Computed values

1. magnesium telluride (MgTe) (#160), p-type conduction: r²SCAN+SOC (S²σ/τ)_max at T = 300 K 7.5 ×10¹⁰ W/(m K² s), (S²σ/τ)_max at T = 600 K 19 ×10¹⁰ W/(m K² s), (S²σ/τ)_max at T = 900 K 30 ×10¹⁰ W/(m K² s)
2. Zn3(AsO4)2·8H2O (C2/m), electrons: r²SCAN+SOC thermoelectric power at 300 K and a carrier density of 1e+18 cm⁻³ -388 uV/K, thermoelectric power at 300 K and a carrier density of 1e+19 cm⁻³ -199 uV/K, thermoelectric power at 300 K and a carrier density of 1e+20 cm⁻³ -61 uV/K
3. Mg4Se3S (Pm-3m): DFT-r2SCAN mean polar LO phonon energy 38 meV
4. lanthanum bismuth tin oxide (LaBiSnO<sub>6</sub>) (#163): DFT-r2SCAN (remark: without LO-TO splitting) highest Γ-point phonon frequency 624 cm^-1
5. thallium cobalt protactinium sulfide (TlCoPaS<sub>3</sub>) (#63), T = 300 K: DFT-r2SCAN (remark: metallic, and in good metals electrons carry most of the heat; the lattice part leaves out scattering by electrons, so may be too high) κ<sub>ph</sub> 0.88 W/m-K, isotope-pure lattice thermal conductivity (LTC) 0.90 W/m-K, κ<sub>lat</sub> (grain size 100 nm) 0.80 W/m-K, lattice thermal diffusivity (D<sub>lat</sub>) 0.54 mm²/s, volumetric specific heat at constant volume 1.65 MJ/(m³ K), anharmonic phonon line width in % of frequency (heat-capacity-weighted average) 5.2
6. FeRu<sub>4</sub>Al<sub>3</sub> intermetallic (#123): DFT-PBEsol intrinsic resistivity at 300 K 15.0 μΩ-cm
7. Ag2TiF6 (P-31m): DFT-r2SCAN (remark: has imaginary modes) ω<sub>LO</sub>,max 668 cm^-1
8. calcium chromium niobium oxide (Ca<sub>2</sub>CrNbO<sub>6</sub>) (#14): r²SCAN+U highest phonon frequency ω<sub>max</sub> 805 cm^-1, mean phonon frequency 357 cm^-1, Debye temperature from the first moment of the phonon density of states 684 K, width of the widest forbidden frequency range between phonon bands 130 cm^-1, vibrational energy at 0 K 66.4 meV atom⁻¹, gravimetric heat capacity at constant volume (298 K) 0.599 kJ/(kg K)
9. calcium vanadium nitride (Ca<sub>2</sub>VN<sub>3</sub>) (#15): DFT-r2SCAN vib. free energy (50 K) 69 meV atom⁻¹, vib. free energy (100 K) 67 meV atom⁻¹, vib. free energy (200 K) 59 meV atom⁻¹, vib. free energy (298 K) 43 meV atom⁻¹, vib. free energy (600 K) -42 meV atom⁻¹, vib. free energy (1000 K) -209 meV atom⁻¹
10. MoP<sub>4</sub>O<sub>12</sub> (#2): r²SCAN+U and HSE06 ω<sub>LO</sub>,max 1376 cm^-1
11. OsPS (#14), n-type carriers: HSE06+SOC (S²σ/τ)_max at T = 300 K 9.1 ×10¹⁰ W/(m K² s), (S²σ/τ)_max at T = 600 K 27 ×10¹⁰ W/(m K² s), (S²σ/τ)_max at T = 900 K 44 ×10¹⁰ W/(m K² s)
12. yttrium scandium indium sulfide (Y<sub>2</sub>ScInS<sub>6</sub>) (#146), T = 300 K: DFT-r2SCAN ω at 50% κ<sub>ph</sub> accumulation (100 nm grains) 52 cm^-1, ω at 90% κ<sub>ph</sub> accumulation (100 nm grains) 133 cm^-1